[CCSD(T)//ωB97X-D3(BJ)] gaseous RuS3, name: ruthenium trisulfide (remark: not checked against measurements; a large triples correction): adiabatic ionization potential with rearrangement of the cation = 8.83 eV
[CCSD(T)//ωB97X-D3(BJ)] gaseous CHBrI2, name: bromodiiodomethane (remark: not checked against measurements): adiabatic ionization potential with rearrangement of the cation = 9.17 eV, EA_vert = 0.70 eV, AEA = 1.43 eV, vertical electron detachment energy of the anion = 2.34 eV